First-principles data

Calculations on Ba6Ca7H26 [C2/m] with r²SCAN yield a crystal density of 3.01 g/cm^3, an energy relative to competing phases of 88 meV per atom and a cohesive energy of 2.81 eV atom⁻¹. Calculations on MnV<sub>2</sub>TeO<sub>7</sub> [P-1] with r2SCAN+U yield a crystal density of 4.56 g/cm^3 and an energy relative to competing phases of -13 meV per atom. Calculations on Cu<sub>7</sub>Mn<sub>11</sub>O<sub>24</sub> [P1] with r2SCAN+U yield a crystal density of 5.44 g/cm^3, an energy relative to competing phases of 26 meV per atom and a D(E<sub>F</sub>) of 0.18 per eV per atom. Calculations on ordered BaHf<sub>0.5</sub>Ti<sub>0.5</sub>O<sub>3</sub> [P4mm] with r²SCAN yield a crystal density of 7.19 g/cm^3, an energy relative to competing phases of 2 meV per atom and a cohesive energy of 6.75 eV atom⁻¹. With r²SCAN, we obtain for Mn<sub>2</sub>V<sub>3</sub>O<sub>8</sub> [C2/m] a crystal density of 4.68 g/cm^3, an energy relative to competing phases of 37 meV per atom and a cohesive energy of 5.75 eV atom⁻¹. With r²SCAN, we obtain for PuGa<sub>5</sub> [I4/mmm] a crystal density of 8.43 g/cm^3, an energy relative to competing phases of 1 meV per atom, a cohesive energy of 3.24 eV atom⁻¹ and a D(E<sub>F</sub>) of 0.51 per eV per atom. With r2SCAN+rVV10, we obtain for NaSi<sub>2</sub>N<sub>3</sub> [Cmc2<sub>1</sub>] a crystal density of 3.20 g/cm^3, an energy relative to competing phases of -137 meV per atom and a cohesive energy of 5.47 eV atom⁻¹. With r²SCAN, we obtain for cubic scandium fluoride a crystal density of 2.59 g/cm^3, an energy relative to competing phases of -4220 meV per atom and a cohesive energy of 5.92 eV atom⁻¹. In the lab, it shows a density of 2.5 g/cm³ and a cohesive energy of 5.86 eV per atom (heats of formation).